Calculated properties

Within DFT-r2SCAN, PtAl4 (Cmmm) is found to have a formation energy from the elements of -0.5 eV atom⁻¹.
MnOs3 (P63/mmc, #194) was studied in DFT-r2SCAN, where its computed bandgap equals 0.0 eV.
Within DFT-r2SCAN, Cd2Se7O16 (P1) is found to have a bulk elastic modulus of 21 GPa.
Be2ClF7 (Ama2) was studied in r2SCAN+rVV10, where its volume equals 14 Å^3/atom.
Within DFT-r2SCAN, Cs2MgCl4 (Fd-3m) is found to have a bulk elastic modulus of 18 GPa.
the LiMnAlF6 (11-20) surface (P321, #150) was studied in r2SCAN+U, where its surface energy per unit area equals 0.7 J/m².
TlInSe2 (I4/mcm) was studied in HSE06+D3, where its formation energy from the elements equals -0.6 eV atom⁻¹.
V6SiC3 (P21/m) was studied in DFT-r2SCAN, where its shear modulus equals 123 GPa and its Young modulus equals 315 GPa.
Within DFT-r2SCAN, the (02-21) surface plane of lead lutetium tantalate (Pb2LuTaO6) (R3, #146) (remark: perhaps lowered by a distortion) is found to have a surface energy per unit area of 1.0 J/m².
Within r2SCAN+U, AlTiO2(BO3) (P21/c, #14) is found to have a volume of 9 Å^3/atom.
Within DFT-HSE06, Co2Ga2GeO8 (C2/m, #12) (temperature: 300) is found to have a component of the lattice thermal conductivity tensor along c at room temperature (DFT-HSE06, BTE) of 20.85 W m⁻¹ K⁻¹.
AlF3 (Cmcm) was studied in DD-r2SCANH, where its difference between the lowest direct and fundamental band gaps (E_dir − Eg) in DD-r2SCANH equals 0.00 eV.
CoPt2 (Cmcm) was studied in DFT-r2SCAN, where its total magnetic moment per atom equals 1.0 Bohr magnetons per atom.
KZn4As2P (R-3m, #166) was studied in r2SCAN+rVV10, where its volume equals 21 Å^3/atom.
ordered Mg0.2Zn0.8S (Imm2, #44) was studied in r2SCAN+rVV10, where its lattice thermal conductivity along the a axis at room temperature from the Boltzmann transport equation with r2SCAN equals 20.84 W m⁻¹ K⁻¹, its lattice contribution to the thermal conductivity along b at room temperature (Boltzmann transport, r2SCAN meta-GGA) equals 14.29 W m⁻¹ K⁻¹, its κph ∥ c (300 K, BTE, r2SCAN) equals 18.09 W m⁻¹ K⁻¹, its phonon mean free path at which the normalized cumulative κL reaches 0.5 (BTE with r2SCAN, T = 300 K) equals 271.5 nm, its average lattice thermal conductivity κL at room temperature without isotope scattering (Boltzmann transport equation, r2SCAN) equals 18.47 W m⁻¹ K⁻¹ and its four-phonon contribution to the total scattering rate of heat-carrying phonons at room temperature (BTE, r2SCAN) equals 12.4 %.
Ge2Si2OS7 (I41/a, #88) was studied in DFT-HSE06, where its computed bandgap equals 3.7 eV.
CsReO4 (P21/c) was studied in PBE0, where its total magnetic moment per atom equals 0.0 Bohr magnetons per atom.
the Li3MgGeP3 (11-2) surface (Cc, #9) was studied in DFT-r2SCAN, where its surface energy per unit area equals 0.7 J/m².
Within r2SCAN+rVV10, Rb2TlP7 (P1) is found to have a bulk elastic modulus of 16 GPa.
Li2Ag4PbBr8 (P-3m1) was studied in DFT-HSE06, where its computed bandgap equals 3.0 eV.
Within DFT-r2SCAN, BaC3F (P-3m1, #164) is found to have a shear modulus of 65 GPa and a Young modulus of 164 GPa.
Zr10Co5Ir4CuSn2Bi8 (P-4, #81) (temperature: 900, bands: hse06, carriers: electrons, doping: 19) was studied in AMSET without the carriers' screening of phonons (r2SCAN's bands fitted to HSE06's, with spin-orbit coupling), where its electron mobility at 900 K (AMSET) equals 10 cm² V⁻¹ s⁻¹, its second-best-axis μn at 900 K computed with AMSET equals 6 cm² V⁻¹ s⁻¹, its fraction of electron scattering due to polar phonons in the pure crystal at 900 K equals 98 %, its electron POP scattering rate at 900 K (undoped crystal) equals 107.3 per ps, its electron drift mobility μ computed using AMSET at a carrier density of 10¹⁹ cm⁻³ and 900 K equals 9 cm² V⁻¹ s⁻¹ and its electrical conductivity at an electron concentration of 10¹⁹ cm⁻³ and 900 K (AMSET) equals 15 S/cm.
V4Tc3Ni (Im-3m, #229) was studied in DFT-r2SCAN, where its maximum local magnetic moment equals 0.65 μB, its saturation magnetisation μ_0M_s equals 0.25 T, its unsigned degree of spin polarisation at EF equals 27 % and its energy by which FM order is favored over the best competing order equals -14 meV per magnetic atom.
Li2BeSnTe4 (Pc, #7) was studied in r2SCAN+rVV10, where its total magnetic moment per atom equals 0.0 Bohr magnetons per atom.
cobalt monogermanide (CoGe) (P6/mmm, #191) was studied in DFT-r2SCAN, where its shear modulus equals 105 GPa and its Young modulus equals 264 GPa.
Li2Mg3SnB4 (P-3m1, #164) was studied in DFT-r2SCAN, where its total magnetic moment per atom equals 0.0 Bohr magnetons per atom.
Within Boltzmann equation in PET-MAD, on a structure that the potential relaxed and DFT didn't, Be6B2S (Immm, #71) (temperature: 300, grain: 20) (remark: without scattering by electrons; metallic, and in good metals electrons carry most of the heat; the lattice part leaves out scattering by electrons, so may be too high) is found to have a mean phonon thermal conductivity κph at room temperature from the Peierls-Boltzmann equation with a learned interatomic potential of 10.11 W m⁻¹ K⁻¹, a largest principal value of the lattice thermal conductivity tensor at room temperature (machine learning interatomic potential, phonon BTE) of 12.75 W m⁻¹ K⁻¹, a lowest directional lattice thermal conductivity at room temperature from the Boltzmann transport equation with a machine-learning interatomic potential of 8.02 W m⁻¹ K⁻¹, a κph anisotropy ratio (max/min, 300 K, MLFF + BTE) of 1.59, an isotropic average of κl at room temperature in the absence of isotopic disorder (MLFF-based Boltzmann transport calculation) of 10.18 W m⁻¹ K⁻¹ and a κL along a at room temperature (MLIP, BTE) of 12.75 W m⁻¹ K⁻¹.
the CsAuSi2Cl6 (111) surface (Pa-3, #205) was studied in DFT-r2SCAN, where its surface energy per unit area equals 0.1 J/m².
Lu2PdSi3 (Cmmm, #65) was studied in a learned potential, on a structure that the potential relaxed and DFT didn't, where its V_MLIP (MLIP-relaxed geometry, not DFT-relaxed) equals 18.11 Å^3/atom, its MLIP formation energy (MLIP-relaxed structure, no DFT relaxation) equals -0.716 eV atom⁻¹ and its machine-learned force field energy above the hull of competing phases (MLFF-optimised geometry, not optimised by DFT) equals 137 meV atom⁻¹.
MnHg2In4Pb2 (P2/m, #10) was studied in DFT-r2SCAN, where its maximum local magnetic moment equals 3.84 μB, its saturation magnetisation μ_0M_s equals 0.00 T, its unsigned degree of spin polarisation at EF equals 0.00 % and its energy by which FM order is favored over the best competing order equals -13 meV per magnetic atom.
HoCu3CrTi3O12 (P2/c, #13) was studied in r2SCAN+U (remark: 4f moments left out), where its total magnetic moment per atom equals 0.0 Bohr magnetons per atom.
NbBe2C2 (P-3m1, #164) was studied in phonons alone in r2SCAN, at 300 K, where its electron λ_mfp (300 K, r2SCAN) equals 5.0 nm.